{"compound": "the Ni adatom on Si-terminated fluorite NiSi2(311)", "system": "ideal cut, lowest-energy termination", "method": "RPBE", "remark": "the same calculation in r2SCAN missed its lab check on pure metals' adatoms; its lowest form is Ni on Si's site plus Si adatom; which defect holds an off-stoichiometry is unsure; a lower path may exist; a lower form of the defect may exist; this ideal face wouldn't be stable in equilibrium", "activation energy for diffusion along [0-11] (formation + migration), stoichiometric crystal at 300 °C [eV]": 1.16, "Q_⊥ (E_f + E_m) for diffusion perpendicular to [0-11], stoichiometric crystal at 300 °C [eV]": 1.96}